crystal; case; functional; remark; result
HF attack on cluster-modeled low-k organosilicate (Si(OSiH3)(OH)2-CH3) in water with Si-C bond rupture; 3 further explicit waters, etchant at 1 mol/L, associative path; ωB97M-V/C-PCM//B3LYP-D4; "this method missed its lab check; the change with temperature is unreliable"; log10 of the pseudo-first-order Eyring rate constant per bond in s⁻¹ at 80 °C and 1 mol/L etchant -13.8
NH3-aided reaction of liquid water with Si(SiH3)3-Cl (a cluster model of silicon after a halogen etch) that breaks the Si-Cl bond; 3 further explicit waters, etchant at 1 mol/L, associative path; LC-ωPBE-D3(BJ)/SMD//B3LYP-D4; "this method missed its lab check; the change with temperature is unreliable; rough, as its top isn't a saddle"; log10 of the pseudo-first-order Eyring rate constant per bond in s⁻¹ at 80 °C and 1 mol/L etchant 6.9
oxidation of the Si–C bond in SiF3-CH3 (a cluster model of a low-k organosilicate dielectric) by aqueous H2SO5; 3 further explicit waters, etchant at 1 mol/L, its parts already together, multistep oxidation; r2SCAN-D4/SMD//B3LYP-D4; "this method missed its lab check; the change with temperature is unreliable; B3LYP-D4 and ωB97M-V disagree, so the saddle may be misplaced"; "log₁₀(k_TST/s⁻¹) per bond (80 °C, [preassociated etchant] = 1 M) -3.2; log₁₀(k_TST/s⁻¹) per bond (130 °C, [preassociated etchant] = 1 M) -2.4"
aqueous cleavage of the Si-O bond of Si(OH)3-OH by OH⁻; 3 further explicit waters, etchant at 1 mol/L, associative path; LC-ωPBE-D3(BJ)/SMD//B3LYP-D4; "this method missed its lab check; the change with temperature is unreliable"; log10 of the pseudo-first-order Eyring rate constant per bond in s⁻¹ at 80 °C and 1 mol/L etchant 4.0
aqueous oxidation of the Si-As bond of SiH2(OH)-AsH2 (a cluster model of arsenic-doped silicon) by HO2⁻; 3 further explicit waters, etchant at 1 mol/L, multistep oxidation; PBE0-D3(BJ)/SMD//B3LYP-D4; "this method missed its lab check; the change with temperature is unreliable"; log10 of the pseudo-first-order Eyring rate constant per bond in s⁻¹ at 80 °C and 1 mol/L etchant 6.5
the aqueous cleavage of the Si-Si bond of SiHF-Si on an edge of a ten-atom cage cut from silicon and capped with H, as on a (100) face (a cluster model of silicon) by HF; 3 further explicit waters, etchant at 1 mol/L, associative path; ωB97M-V/C-PCM//B3LYP-D4; "this method missed its lab check; the change with temperature is unreliable; B3LYP-D4 and ωB97M-V disagree, so the saddle may be misplaced"; log10 of the pseudo-first-order Eyring rate constant per bond in s⁻¹ at 80 °C and 1 mol/L etchant -2.7
cleavage of the Ti–O bond by aqueous OH⁻ in the Ti(OH)2F-OTi(OH)3 cluster model of TiO2; 3 further explicit waters, etchant at 1 mol/L, hydrolysis; LC-ωPBE-D3(BJ)/SMD//B3LYP-D4; "this method missed its lab check; the change with temperature is unreliable; the metal has fewer neighbors than in many solids, so may react far more easily than its film; the metal may hold too few waters; ωB97M-V's barriers on metals are below measured ones; forms with a further bridge, which can be much lower, were left out"; log10 of the pseudo-first-order Eyring rate constant per bond in s⁻¹ at 80 °C and 1 mol/L etchant 6.6
aqueous-phase silicon–nitrogen bond scission by OH⁻ in silicon oxynitride modeled as the Si(NHSiH3)(OSiH3)(OH)-NHSiH3 cluster; 3 further explicit waters, etchant at 1 mol/L, associative path; r2SCAN-D4/SMD//B3LYP-D4; "this method missed its lab check; the change with temperature is unreliable; ωB97M-V's Si-N barriers are far below those from measured etch rates"; log10 of the pseudo-first-order Eyring rate constant per bond in s⁻¹ at 80 °C and 1 mol/L etchant 6.0